Calculated properties

With r2SCAN on r2SCAN+rVV10 geometries, we obtain for a C atom (bonded to 3 H and Si; one of 3 alike) of intact adsorbed SiMe3Cl on hydroxylated m-HfO2(-111) surface with terminal OH, bridging OH and H2O coverages of 2.3, 2.3 and 2.3 nm⁻² (surface coverage 0.76 nm⁻²) a Bader effective charge of carbon in the ground state of -0.73 e, a net Bader charge of the core-ionized carbon atom, core-hole charge included of -1.39 e, a core-hole-induced increase in the adsorbate's Bader electron count (overestimates CT) of 0.06 and a range of initial-state C 1s core-level shifts among like atoms (max − min) of 0.28 eV.
With r2SCAN, we obtain for substitutional Cu on the Al sublattice at the Σ7 (321)/[-111] STGB in CsCl-type NiAl (Al-site substitution at the loosest site, GB area per solute 0.92 nm²) (remark: not checked against measurements) a solute binding energy relative to a substitutional site in bulk NiAl, negative if bound of -0.07 eV.
Calculations on the reaction RhO(EtCp)* → RhO* + (EtCp)* on Rh(100) with harmonic transition-state theory on optB88-vdW//rev-vdW-DF2 (remark: the same calculation in rev-vdW-DF2 missed its lab check on barriers; a bond is so stretched that an adsorbate may be little more than its pieces; further bonds break past the saddle) yield a log10(k_f/s⁻¹) at 200 °C of 6.8, a log10(k_f/s⁻¹) at 300 °C of 7.7 and a log10(k_f/s⁻¹) at 400 °C of 8.4.
Calculations on a Zn atom (bonded to 4 O; 3.91 Å from the defect) at interstitial H (charge -1; as H on metal; nearest metals Ga at 1.6 Å, Ga at 2.0 Å, Ga at 2.5 Å, Ga at 3.1 Å and Zn at 3.4 Å) in amorphous Ga-Zn oxide (Ga:Zn = 2:1) with r2SCAN (remark: such values missed their lab check; a learned potential made the glass; usually not the lowest form at this charge) yield a ⁶⁷Zn NMR quadrupolar coupling parameter C_Q of 18.4 MHz and a quadrupole asymmetry parameter η of 0.86.
With HSE06 on r2SCAN geometries, we obtain for an O atom (bonded to 3 In at 2.04 to 2.18 Å) in amorphous In-Ga-Zn oxide (In:Ga:Zn = 4:1:1) (defect-free, quenched sample 6) (remark: such values missed their lab check; a learned potential made the glass) a NQCC C_Q for ¹⁷O of 6.10 MHz.
With rev-vdW-DF2, we obtain for HI(ads) → H(ads) + I(ads) over Ir(111) at 2.9 nm⁻² CH2CHCH2 precoverage (in-plane cell area 1.03 nm²) (remark: this method missed its lab check on clean surfaces' barriers; any barrier to entering the layer is left out; no saddle, as the path falls straight to the products) an apparent barrier along the proposed path, referenced to the gas-phase reactant of -0.65 eV.
With HSE06-D3//r2SCAN+rVV10, we obtain for GaEt3 adsorbed on 4H-SiC(0001), with one H on each top Si atom (molecular adsorption, coverage 1.02 nm⁻²) (remark: not checked against measurements) an energy of adsorption, negative when adsorption is favorable of -0.76 eV.
Calculations on an O atom (bonded to 2 In and 2 Zn; 2.78 Å from the defect) at an O vacancy with two H 4.3 Å away (charge 0; as two H on metals; the missing O was bonded to 4 In; the metals nearest to the vacant site are In at 2.2 Å, In at 2.7 Å, In at 2.7 Å, In at 2.9 Å and Zn at 3.0 Å) in amorphous In-Zn-O with In:Zn = 1:2 with LAK on r2SCAN geometries (remark: such values missed their lab check; a learned potential made the glass; includes a lasting rearrangement of the glass) yield a NQCC C_Q for ¹⁷O of 1.60 MHz.
Calculations on Mg on Ta's site in TaN [P-62m] (the lowest of the inequivalent sites, rich limits set by the pure elements or spontaneous vacancies, ignoring other compounds) with optB86b-vdW on r2SCAN geometries (remark: not checked against measurements; may not be converged with the cell's size) yield a solution energy of Mg under Ta-rich conditions, relative to bulk Mg of 0.51 eV and a solution energy of Mg under N-rich conditions, relative to bulk Mg of -2.18 eV.
Calculations on the As primary knock-on atom (PKA) in ordered In0.5Ga0.5As (CuAu-ordered ZB, first shell 2 Ga and 2 In, 144 atoms per supercell, 0 K, recoil direction roughly 3° from [-1-1-1], 2° off the closest bond, b = 0.1 Å from the In atom 2.6 Å downstream) with r2SCAN molecular dynamics (remark: not checked against measurements; from the kinematics of one head-on collision with a free atom) yield a threshold Xe ion energy for any lasting displacement damage of 12.3 eV and a threshold electron energy for any lasting knock-on damage of 301 keV.
With r2SCAN+rVV10, we obtain for the etch step (*CH2)SiF(CH3)2 + HF(g) + H2O(g) → *CH3 + H2O(g) + SiF2(CH3)2(g) (HF breaking the last Si-C back bond, with H2O as the proton's relay) on hydroxylated (101) face of α-cristobalite (SiO2) bearing 4.9 Q³ silanols per nm² (simulation cell of 1.63 nm²) a Si-F distance at the transition state (a bond that the reaction forms) of 1.73 Å, a O-H distance at the transition state (a bond that the reaction forms) of 0.98 Å, a C-H distance at the transition state (a bond that the reaction forms) of 1.31 Å, a scissile F–H bond length in the transition structure of 1.84 Å, a scissile O–H bond length in the transition structure of 1.37 Å and a scissile Si–C bond length in the transition structure of 2.02 Å.
Calculations on polar orthorhombic (Pca21) HfO2 with Y on 12.5% of the cation sites and compensating vacancies on 3.12% of the O sites (clamped to the polar phase's (111) plane at -2% biaxial strain, in its own lowest orientation, one quasi-random Hf28Y4O62 cell) with HSE06 on r2SCAN+rVV10 geometries (remark: not checked against measurements) yield an energy difference from the polar Pca2_1 film, E − E_film(Pca2_1) of -0.3 meV per formula unit.
With r2SCAN, we obtain for hexagonal B2Ti [P6/mmm] (structure type AlB2, shear plane (0001), shear direction [1-100], other σ_ij = 0) a shear-induced dilatation at 1.4% shear strain of 0.0 %, a shear-induced dilatation at 3.5% shear strain of 0.1 %, a shear-induced dilatation at 7% shear strain of 0.6 %, a shear-induced dilatation at 10.5% shear strain of 1.4 %, a shear-induced dilatation at 14% shear strain of 2.4 % and a shear-induced dilatation at 17.5% shear strain of 3.6 %.
Calculations on Nb on Al's site in alpha-Al2O3 [R-3c] (charge +1, spin 1/2, about C1 symmetry) with HSE06 yield a total spin population on the Al atoms of 0.02 electrons, a total spin population on the Nb atoms of 0.77 electrons and a total spin population on the O atoms of 0.21 electrons.
Calculations on a regular Si-N bond near the interface of nitrided SiO2 on Si0.75Ge0.25(110) strained to Si (0.2 Å into the amorphous SiO2 from interface 1, total charge 0, reaction: Si-N + H2 → Si-H + H-N) with r2SCAN + transition-state theory with a kT/h prefactor (remark: one path at one site in one model; may include a change elsewhere in the stack; not checked against measurements) yield a decadic logarithm of the forward rate constant in 1/s, corrected for zero-point energy, at 125 °C of 0.4, a decadic logarithm of the forward rate constant in 1/s, corrected for zero-point energy, at 400 °C of 5.7, a log10(k_rev/s⁻¹) with zero-point energy correction at 125 °C of -9.0 and a log10(k_rev/s⁻¹) with zero-point energy correction at 400 °C of 0.2.
Calculations on the reaction Si-CH3 + HBr → Si-Br + CH4 of one molecule with one Si-CH3 bond in organosilicate glass (SiCOH) with one methyl group to three Si (modelled as Si30C10O55H30) (at one 1.83 Å bond picked for a low transition state, with the attacked Si bonded to 3 O and 1 C, and the leaving C to 3 H and 1 Si at angles of 110°, 110° and 112° to the bond, at the transition state) with r2SCAN+rVV10 (remark: the glass is a bond-switching model) yield an atoms-in-molecules (AIM) charge on the Si undergoing attack of 3.18 e, a net atomic charge of the leaving C from Bader analysis of -0.44 e, a net Bader charge on the reacting molecule's Br of -0.66 e and a Bader charge of the transferred hydrogen of 0.03 e.